Simulation summary

[HSE06 on r²SCAN geometries] amorphous In-Ga-Zn-O (In:Ga:Zn = 4:2:3), O atom (bonded to 2 In and 2 Zn; 3.18 Å from the defect) at an O vacancy holding one H (charge -1; as H on metal; the missing O was bonded to 2 In and 2 Ga; nearest metals In at 1.5 Å, Zn at 1.7 Å, In at 2.3 Å, Ga at 2.8 Å and Ga at 3.7 Å) (remark: such values missed their lab check; a learned potential made the glass; metals trap two of the electrons, and in HSE06 such forms are almost never as stable as charge +1): ¹⁷O quadrupole coupling C_Q (eQV_zz/h) = 1.24 MHz
[DFT-r2SCAN] amorphous In-Ga-Zn-O (In:Ga:Zn = 2:1:2), O atom (bonded to 1 In and 3 Zn at 1.87 to 2.17 Å), defect-free, quenched sample 2 (remark: such values missed their lab check; a learned potential made the glass): ¹⁷O quadrupole coupling C_Q (eQV_zz/h) = 1.76 MHz, quadrupolar asymmetry = 0.89
[LAK on r²SCAN geometries] a-InZnO (In:Zn = 1:1), O atom (bonded to 2 In and 2 Zn at 1.97 to 2.19 Å), defect-free, quenched sample 1 (remark: such values missed their lab check; a learned potential made the glass): ¹⁷O quadrupole coupling C_Q (eQV_zz/h) = -1.10 MHz
[DFT-r2SCAN] amorphous In-Ga-Zn-O (In:Ga:Zn = 2:1:3), O atom (bonded to 1 In, 1 Ga and 1 Zn; 3.83 Å from the defect) at interstitial H (charge -1; as a hydroxyl; nearest metals Zn at 2.4 Å, Zn at 2.6 Å, In at 2.7 Å, In at 2.7 Å and Zn at 2.8 Å) (remark: such values missed their lab check; a learned potential made the glass; it may ionize in a larger cell; metals trap two of the electrons, and in HSE06 such forms are almost never as stable as charge +1; includes a lasting rearrangement of the glass): ¹⁷O quadrupole coupling C_Q (eQV_zz/h) = 4.47 MHz, quadrupolar asymmetry = 0.86
[r²SCAN with semicore states] a-GaZnO (Ga:Zn = 1:1), O atom (bonded to 3 Ga at 1.84 to 2.01 Å), defect-free, quenched sample 2 (remark: such values missed their lab check; a learned potential made the glass): ¹⁷O quadrupole coupling C_Q (eQV_zz/h) = 5.98 MHz
[HSE06 on r²SCAN geometries] amorphous In-Ga oxide (In:Ga = 1:2), O atom (bonded to 3 Ga; 3.65 Å from the defect) at an O vacancy (charge +2; the missing O was bonded to 1 In and 2 Ga; nearest metals Ga at 2.1 Å, In at 2.1 Å, Ga at 2.2 Å, Ga at 2.6 Å and Ga at 3.4 Å) (remark: such values missed their lab check; a learned potential made the glass; includes a lasting rearrangement of the glass): ¹⁷O quadrupole coupling C_Q (eQV_zz/h) = 5.93 MHz
[DFT-r2SCAN] amorphous InGaZnO4 (cooled at 3 K/ps), O atom (bonded to 1 In and 3 Zn; 2.63 Å from the defect) at an O vacancy holding two H (charge 0; as two H on metals; the missing O was bonded to 3 Ga; nearest metals Ga at 1.6 Å, Ga at 2.1 Å, Ga at 2.8 Å, Ga at 2.9 Å and Zn at 3.3 Å) (remark: such values missed their lab check; a learned potential made the glass; includes a lasting rearrangement of the glass): ¹⁷O quadrupole coupling C_Q (eQV_zz/h) = -1.53 MHz, quadrupolar asymmetry = 0.71
[DFT-r2SCAN] amorphous In-Ga-Zn-O (In:Ga:Zn = 1:1:4), O atom (bonded to 3 In and 2 Zn; to 3 In and 1 Zn without the defect; 2.72 Å from the defect) at interstitial H (charge -1; as H on metal; nearest metals In at 1.8 Å, Ga at 2.4 Å, Zn at 2.6 Å, Zn at 2.7 Å and Ga at 3.3 Å) (remark: such values missed their lab check; a learned potential made the glass; usually not the lowest form at this charge): ¹⁷O quadrupole coupling C_Q (eQV_zz/h) = 1.75 MHz, quadrupolar asymmetry = 0.42
[HSE06 on r²SCAN geometries] amorphous In-Ga-Zn oxide (In:Ga:Zn = 2:1:1), O atom (bonded to 2 In and 1 Zn at 2.06 to 2.12 Å), defect-free, quenched sample 6 (remark: such values missed their lab check; a learned potential made the glass): ¹⁷O quadrupole coupling C_Q (eQV_zz/h) = -2.98 MHz
[DFT-r2SCAN] amorphous Ga2O3, O atom (bonded to 3 Ga at 1.88 to 2.11 Å), defect-free, quenched sample 3 (remark: such values missed their lab check; a learned potential made the glass): ¹⁷O quadrupole coupling C_Q (eQV_zz/h) = 3.07 MHz, quadrupolar asymmetry = 0.74
[LAK on r²SCAN geometries] amorphous In-Ga-Zn-O (In:Ga:Zn = 1:2:1), O atom (bonded to 1 In, 2 Ga and 1 Zn; 2.88 Å from the defect) at an O vacancy holding one H (charge +1; as H on metal; the missing O was bonded to 1 In, 2 Ga and 1 Zn; nearest metals Ga at 1.8 Å, Ga at 2.1 Å, In at 2.2 Å, Zn at 2.4 Å and Zn at 3.6 Å) (remark: such values missed their lab check; a learned potential made the glass): ¹⁷O quadrupole coupling C_Q (eQV_zz/h) = 1.98 MHz
[HSE06 on r²SCAN geometries] amorphous In-Ga-Zn-O (In:Ga:Zn = 1:3:2), O atom (bonded to 2 In and 1 Ga at 1.88 to 2.18 Å), defect-free, quenched sample 3 (remark: such values missed their lab check; a learned potential made the glass): ¹⁷O quadrupole coupling C_Q (eQV_zz/h) = 4.86 MHz